Calculated properties

[r²SCAN] polar orthorhombic (Pca21) HfO2 with Ba on 6.25% of the cation sites and W on 6.25% of the cation sites, stress-free, one quasi-random Hf28Ba2W2O64 cell (remark: not checked against measurements): orientationally averaged ε∞ = 4.78
[DFT-LDA] monoclinic (P21/c) Hf0.75Zr0.25O2 with Ge on 3.12% of the cation sites, stress-free, one quasi-random Hf23Zr8GeO64 cell (remark: not checked against measurements): orientationally averaged ε∞ = 5.06
[DFT-LDA] Al-doped ferroelectric ZrO₂ (Pca21, 12.5% cation substitution, 3.12% of O sites vacant for charge compensation) with dopants filling adjacent (001) cation planes one after another, Zr₂₈Al₄O₆₂ supercell, zero stress (remark: not checked against measurements): orientationally averaged ε∞ = 5.21
[r2SCAN+rVV10] Pca2₁ HfO₂ with Sc on 3.12% and P on 3.12% of the cation sites, zero stress, one Hf₃₀ScPO₆₄ special quasirandom structure (SQS) (remark: not checked against measurements): orientationally averaged ε∞ = 4.66
[r2SCAN+rVV10] tetragonal (P42/nmc) HfO2 with Pr on 18.8% of the cation sites and compensating vacancies on 4.69% of the O sites, stress-free, one quasi-random Hf26Pr6O61 cell (remark: not checked against measurements; the tetragonal cell is distorted, and is tetragonal only on average; nearer to cubic than to tetragonal): orientationally averaged ε∞ = 4.64
[r2SCAN+rVV10] yttrium and vanadium co-doped HfO₂, monoclinic P21/c polymorph, 3.12% and 3.12% of cation sites respectively, zero stress, one Hf₃₀YVO₆₄ special quasirandom structure (SQS) (remark: not checked against measurements): orientationally averaged ε∞ = 4.73
[HSE] Pca2₁ Hf₀.₅Zr₀.₅O₂ with La on 3.12% and P on 3.12% of the cation sites, zero stress, one Hf₁₅Zr₁₅LaPO₆₄ special quasirandom structure (SQS) (remark: not checked against measurements): orientationally averaged ε∞ = 4.47
[GGA-PBEsol] scandium and vanadium co-doped HfO₂, monoclinic P21/c polymorph, 9.38% and 9.38% of cation sites respectively, zero stress, one Hf₂₆Sc₃V₃O₆₄ special quasirandom structure (SQS) (remark: not checked against measurements): orientationally averaged ε∞ = 5.41
[HSE] tetragonal (P42/nmc) ZrO2 with La on 9.38% of the cation sites and V on 9.38% of the cation sites, stress-free, one quasi-random Zr26La3V3O64 cell (remark: not checked against measurements; the tetragonal cell is distorted, and is tetragonal only on average): orientationally averaged ε∞ = 4.72
[HSE] (Si, Ti)-codoped t-ZrO₂ (P42/nmc) with dopants on 3.12% and 3.12% of cation sites, respectively, zero stress, one Zr₃₀SiTiO₆₄ special quasirandom structure (SQS) (remark: not checked against measurements): orientationally averaged ε∞ = 4.70
[HSE] calcium and molybdenum co-doped ZrO₂, monoclinic P21/c polymorph, 6.25% and 6.25% of cation sites respectively, zero stress, one Zr₂₈Ca₂Mo₂O₆₄ special quasirandom structure (SQS) (remark: not checked against measurements): orientationally averaged ε∞ = 4.60
[r²SCAN] monoclinic (P21/c) Hf₀.₅Zr₀.₅O₂ where Ga occupies 3.12% of the cation sites and F occupies 1.56% of the anion sites, zero stress, one Zr₁₆Hf₁₅GaO₆₃F special quasirandom structure (SQS) (remark: not checked against measurements): orientationally averaged ε∞ = 4.66
[HSE] N,Cl-codoped polar orthorhombic ZrO₂ (Pca2_1) with N on 3.12% and Cl on 3.12% of the anion sites, Zr₃₂O₆₀N₂Cl₂ supercell, zero stress (remark: not checked against measurements): orientationally averaged ε∞ = 4.83
[GGA-PBEsol] carbon-doped polar orthorhombic HfO₂ (space group Pca2_1), C on 3.12% of anion sites, compensating V_O on 3.12% of O sites, Hf₃₂C₂O₆₀ supercell, zero stress (remark: not checked against measurements): orientationally averaged ε∞ = 5.88
[r2SCAN+rVV10] polar orthorhombic (Pca21) ZrO2 with Zn on 6.25% of the cation sites and W on 6.25% of the cation sites, stress-free, one quasi-random Zr28Zn2W2O64 cell (remark: not checked against measurements): orientationally averaged ε∞ = 5.16
[HSE] monoclinic (P21/c) HfO₂ where Y occupies 3.12% of the cation sites and F occupies 1.56% of the anion sites, zero stress, one Hf₃₁YO₆₃F special quasirandom structure (SQS) (remark: not checked against measurements): orientationally averaged ε∞ = 4.22
[GGA-PBEsol] monoclinic P21/c HfO₂ with 6.25% cation-site K doping and 4.69% of O sites vacant for charge compensation, zero stress, one Hf₃₀K₂O₆₁ special quasirandom structure (SQS) (remark: not checked against measurements): orientationally averaged ε∞ = 4.78
[DFT-LDA] Pca2₁ HfO₂ with Al on 12.5% and Mo on 6.25% of the cation sites, zero stress, one Hf₂₆Al₄Mo₂O₆₄ special quasirandom structure (SQS) (remark: not checked against measurements): orientationally averaged ε∞ = 5.34
[GGA-PBEsol] magnesium and niobium co-doped HfO₂, monoclinic P21/c polymorph, 3.12% and 6.25% of cation sites respectively, zero stress, one Hf₂₉Nb₂MgO₆₄ special quasirandom structure (SQS) (remark: not checked against measurements): orientationally averaged ε∞ = 5.05
[r²SCAN] tetragonal (P42/nmc) ZrO2 with Y on 3.12% of the cation sites, Gd on 3.12% of the cation sites and compensating vacancies on 1.56% of the O sites, stress-free, one quasi-random Zr30YGdO63 cell (remark: not checked against measurements): orientationally averaged ε∞ = 5.01
[DFT-LDA] calcium and tungsten co-doped HfO₂, monoclinic P21/c polymorph, 6.25% and 6.25% of cation sites respectively, zero stress, one Hf₂₈Ca₂W₂O₆₄ special quasirandom structure (SQS) (remark: not checked against measurements): orientationally averaged ε∞ = 5.13
[DFT-LDA] tetragonal P42/nmc ZrO₂ with Sn substituting 6.25% of the cations, lattice-matched to the polar phase's (001) plane under 0% biaxial strain, own minimum-energy orientation, cation disorder from a single Zr₃₀Sn₂O₆₄ SQS (remark: not checked against measurements): orientationally averaged ε∞ = 5.51
[GGA-PBEsol] Pca2₁ ZrO₂ with Si on 3.12% and Sn on 3.12% of the cation sites, zero stress, one Zr₃₀SiSnO₆₄ special quasirandom structure (SQS) (remark: not checked against measurements): orientationally averaged ε∞ = 5.44
[GGA-PBEsol] tetragonal P42/nmc Hf₀.₇₅Zr₀.₂₅O₂ with Ti substituting 3.12% of the cations, zero stress, one Hf₂₃Zr₈TiO₆₄ special quasirandom structure (SQS) (remark: not checked against measurements): orientationally averaged ε∞ = 5.33
[HSE] monoclinic (P21/c) Hf0.5Zr0.5O2 with Y on 6.25% of the cation sites and W on 3.12% of the cation sites, stress-free, one quasi-random Zr15Hf14Y2WO64 cell (remark: not checked against measurements): orientationally averaged ε∞ = 4.41
[r²SCAN] monoclinic (P21/c) Hf₀.₅Zr₀.₅O₂ where Sc occupies 3.12% of the cation sites and F occupies 1.56% of the anion sites, zero stress, one Zr₁₆Hf₁₅ScO₆₃F special quasirandom structure (SQS) (remark: not checked against measurements): orientationally averaged ε∞ = 4.67
[r²SCAN] P42/nmc-phase ZrO₂ with 3.12% La and 3.12% Sc cation substitution, compensated by vacancies on 1.56% of the O sites, zero stress, one Zr₃₀LaScO₆₃ special quasirandom structure (SQS) (remark: not checked against measurements; the tetragonal cell is distorted, and is tetragonal only on average): orientationally averaged ε∞ = 5.00
[DFT-LDA] Pca2₁ Hf₀.₅Zr₀.₅O₂ with Ca on 3.12% and Ta on 6.25% of the cation sites, zero stress, one Zr₁₅Hf₁₄Ta₂CaO₆₄ special quasirandom structure (SQS) (remark: not checked against measurements): orientationally averaged ε∞ = 5.36
[r²SCAN] monoclinic P21/c Hf₀.₂₅Zr₀.₇₅O₂ with 6.25% cation-site Al doping and 1.56% of O sites vacant for charge compensation, zero stress, one Zr₂₃Hf₇Al₂O₆₃ special quasirandom structure (SQS) (remark: not checked against measurements): orientationally averaged ε∞ = 4.66
[r²SCAN] tetragonal P42/nmc Hf₀.₂₅Zr₀.₇₅O₂ with Si substituting 6.25% of the cations, zero stress, one Zr₂₃Hf₇Si₂O₆₄ special quasirandom structure (SQS) (remark: not checked against measurements; the tetragonal cell is distorted, and is tetragonal only on average): orientationally averaged ε∞ = 4.86
[HSE] aluminum and phosphorus co-doped HfO₂, monoclinic P21/c polymorph, 9.38% and 9.38% of cation sites respectively, zero stress, one Hf₂₆Al₃P₃O₆₄ special quasirandom structure (SQS) (remark: not checked against measurements): orientationally averaged ε∞ = 3.99
[HSE] t-phase ZrO₂ (P42/nmc) doped with 6.25% Sc (cation-site basis) and 3.12% Cl (anion-site basis), zero stress, one Zr₃₀Sc₂O₆₂Cl₂ special quasirandom structure (SQS) (remark: not checked against measurements; the tetragonal cell is distorted, and is tetragonal only on average): orientationally averaged ε∞ = 4.65